SiBiTe₃ [P3̄1m], freestanding sheet, 1-layer slab by LDA -> electron effective mass m* 0.12 mₑ
PbCdBr₂I₂ [C2/m], freestanding sheet, 4 layers thick by r²SCAN+D3(BJ) (remark: doubtful) -> electron effective mass m* 0.37 mₑ
AgNCO [P2₁/m], freestanding sheet, 1-layer slab by vdW-DF-C09 -> electron effective mass m* 6.75 mₑ
Cd₃HgSeS₃ [Amm2] by HSE -> electron effective mass m* 0.12 mₑ
NiC₄N₂H₈O₄ [C2/m], freestanding sheet, 1-layer slab by rVV10 (remark: doubtful) -> electron effective mass m* 1.40 mₑ
Hf3Zr3S2Se10 [Cm] by r²SCAN+D3(BJ) (remark: doubtful) -> electron effective mass m* 0.52 mₑ
ordered AuBr₀.₅I₀.₅ [P4₂cm], freestanding sheet, 4 layers thick by HISS -> electron effective mass m* 0.93 mₑ
W4MoS6Te4 [Cm], sheet, 1 layer by r²SCAN+D3(BJ) -> electron effective mass m* 0.66 mₑ